Calculated properties

r²SCAN+rVV10 predicts that Cl4Cs3NpO2 (#15) has a C11 of 27.7 GPa, a C12 of 15.8 GPa, a C13 of 16.3 GPa, a C22 of 25.8 GPa, a C23 of 13.1 GPa and a C33 of 27.3 GPa.
r2SCAN predicts that Mo2Si (I4/mcm) has an average Mo Bader charge of 0.34 e and an average Si Bader charge of -0.68 e.
r²SCAN+rVV10 predicts that ordered Ta0.25Nb0.75S2 (#166) has an elastic shear modulus of 25.7 GPa, a Young's modulus of elasticity of 65.0 GPa, a Poisson ratio of 0.27, a ρ of 4.96 g/cc, a bulk modulus of 37.8 GPa and an elastic anisotropy (universal index) of 7.1.
r2SCAN predicts that In5Rh4Ru (#123) has a C11 of 233 GPa, a C12 of 154 GPa, a C13 of 134 GPa, a C33 of 254 GPa, a C44 of 90.1 GPa and a C66 of 93.2 GPa.
r2SCAN gives Ni5SZn (#123) a Bader volume averaged over Ni sites of 11.0 Å^3, a Bader volume averaged over Zn sites of 10.6 Å^3 and a Bader volume averaged over S sites of 13.1 Å^3.
r2SCAN gives Mg7Sb (#225) an ε″ (interband, 0.5 eV) of 79, an ε″ (interband, 0.75 eV) of 65, an ε″ (interband, 1 eV) of 48, an ε″ (interband, 1.25 eV) of 40, an ε″ (interband, 1.5 eV) of 47 and an ε″ (interband, 2 eV) of 35.
r2SCAN gives ordered Cs0.5Rb0.5O2 (#12) an electron effective mass m* of 2.10 m_0.
r2SCAN gives Na2S2Zn (#72) a ΔE_f of -1.2 eV/atom.
HSE06 predicts that K2O12UW3 (#166) has a computed band gap of 0.0 eV.
r2SCAN gives Ag2La3Si4Zn2 (#71) a N(E_F) of 0.41 per eV per atom.
r2SCAN predicts that Ba2NiZn3Ge4 (P-4m2) has an average Ba Bader charge of 1.22 e, an average Ni Bader charge of -0.21 e, an average Zn Bader charge of 0.06 e and an average Ge Bader charge of -0.60 e.
r2SCAN predicts that Sc5Ir6Ga (Immm) has a spectral extent of optical hyperbolicity of 0.00 eV and an interband ε_2 averaged over 800–2500 nm of 68.
r2SCAN predicts that GeLa6Zn23 (#225) has a ΔE_f of -0.3 eV/atom.
r2SCAN gives Co2Ga2La (#139) an ε″ (interband, 0.5 eV) of 43, an ε″ (interband, 0.75 eV) of 35, an ε″ (interband, 1 eV) of 33, an ε″ (interband, 1.25 eV) of 29, an ε″ (interband, 1.5 eV) of 32 and an ε″ (interband, 2 eV) of 17.
r2SCAN gives Ba2InZrO6 (Fm-3m) a mean local plus induced spin moment per O atom of 0.17 μB.
r2SCAN predicts that LaRu3Si2 (P6/mmm) (remark: metallic, and in good metals electrons carry most of the heat) has a Pugh ratio (K/G) of 1.68, a longitudinal speed of sound of 6.30 km s⁻¹, a shear-wave speed c_s of 3.63 km s⁻¹, a Debye-averaged speed of sound of 4.03 km s⁻¹, a Debye characteristic temperature of 470 K and a minimum phonon thermal conductivity of 1.2 W m-1 K-1.